Calculated properties

formula; symmetry; system; method; near-Fermi-level density of states (DOS, window half-width ≈ 0.2 eV) [states/eV per atom]
Y2NiZn; -; (110) thin film, about 10 Å thick, with lutetium in place of the outermost yttrium; HSE12; 0.498
CaYSeS(11-20) surface; R3m; thickness t = 9.9 Å; DFT (PBEsol); 0.459